Simulation summary

## antiperovskite InLa3C, r2SCAN structure
LAK + Boltzmann transport with a constant mean free path results
remark: not checked against measurements
Δρ⊥/ρ0 (orbital, averaged over three axes, Bλ = 100 T·nm): 6.9 %
Δρ⊥/ρ0 (orbital, averaged over three axes, Bλ = 1000 T·nm): 120 %
orbital contribution to the longitudinal magnetoresistance at Bλ = 100 T nm, averaged over x, y and z: 3.8 %
orbital contribution to the longitudinal magnetoresistance at Bλ = 1000 T nm, averaged over x, y and z: 27 %

## Heusler LuPd2In in Fm-3m, r2SCAN structure
LAK + Boltzmann transport with a constant mean free path results
remark: not checked against measurements
Δρ⊥/ρ0 (orbital, averaged over three axes, Bλ = 100 T·nm): 1.0 %
Δρ⊥/ρ0 (orbital, averaged over three axes, Bλ = 1000 T·nm): 30 %
orbital contribution to the longitudinal magnetoresistance at Bλ = 100 T nm, averaged over x, y and z: 0.36 %
orbital contribution to the longitudinal magnetoresistance at Bλ = 1000 T nm, averaged over x, y and z: 9.7 %

## L12 AgPt3 in Pm-3m, r2SCAN structure
HSE06 + Boltzmann transport with a constant mean free path results
remark: not checked against measurements
Δρ⊥/ρ0 (orbital, averaged over three axes, Bλ = 100 T·nm): 2.5 %
Δρ⊥/ρ0 (orbital, averaged over three axes, Bλ = 1000 T·nm): 54 %
orbital contribution to the longitudinal magnetoresistance at Bλ = 100 T nm, averaged over x, y and z: 1.1 %
orbital contribution to the longitudinal magnetoresistance at Bλ = 1000 T nm, averaged over x, y and z: 19 %

## YCoIn5 in P4/mmm, r2SCAN structure
LAK + Boltzmann transport with a constant mean free path results
remark: not checked against measurements
Δρ⊥/ρ0 (orbital, averaged over three axes, Bλ = 100 T·nm): 1.6 %
Δρ⊥/ρ0 (orbital, averaged over three axes, Bλ = 1000 T·nm): 40 %
orbital contribution to the longitudinal magnetoresistance at Bλ = 100 T nm, averaged over x, y and z: 0.49 %
orbital contribution to the longitudinal magnetoresistance at Bλ = 1000 T nm, averaged over x, y and z: 10 %

## CuScGe in P-62m, r2SCAN structure
r2SCAN + Boltzmann transport with a constant mean free path results
remark: not checked against measurements
Δρ⊥/ρ0 (orbital, averaged over three axes, Bλ = 100 T·nm): 1.1 %
Δρ⊥/ρ0 (orbital, averaged over three axes, Bλ = 1000 T·nm): 61 %
orbital contribution to the longitudinal magnetoresistance at Bλ = 100 T nm, averaged over x, y and z: 0.32 %
orbital contribution to the longitudinal magnetoresistance at Bλ = 1000 T nm, averaged over x, y and z: 10 %

## α-molybdenum monoboride, r2SCAN structure
r2SCAN + Boltzmann transport with a constant mean free path results
remark: not checked against measurements
Δρ⊥/ρ0 (orbital, averaged over three axes, Bλ = 100 T·nm): 1.2 %
Δρ⊥/ρ0 (orbital, averaged over three axes, Bλ = 1000 T·nm): 38 %
orbital contribution to the longitudinal magnetoresistance at Bλ = 100 T nm, averaged over x, y and z: 0.64 %
orbital contribution to the longitudinal magnetoresistance at Bλ = 1000 T nm, averaged over x, y and z: 17 %

## PbZnCa in P63/mmc, r2SCAN structure
LAK + Boltzmann transport with a constant mean free path results
remark: not checked against measurements
Δρ⊥/ρ0 (orbital, averaged over three axes, Bλ = 100 T·nm): 2.9 %
Δρ⊥/ρ0 (orbital, averaged over three axes, Bλ = 1000 T·nm): 130 %
orbital contribution to the longitudinal magnetoresistance at Bλ = 100 T nm, averaged over x, y and z: 0.57 %
orbital contribution to the longitudinal magnetoresistance at Bλ = 1000 T nm, averaged over x, y and z: 9.4 %

## Sn2Au7Rb4 in R-3m, r2SCAN structure
LAK + Boltzmann transport with a constant mean free path results
remark: not checked against measurements
Δρ⊥/ρ0 (orbital, averaged over three axes, Bλ = 100 T·nm): 2.2 %
Δρ⊥/ρ0 (orbital, averaged over three axes, Bλ = 1000 T·nm): 45 %
orbital contribution to the longitudinal magnetoresistance at Bλ = 100 T nm, averaged over x, y and z: 1.3 %
orbital contribution to the longitudinal magnetoresistance at Bλ = 1000 T nm, averaged over x, y and z: 31 %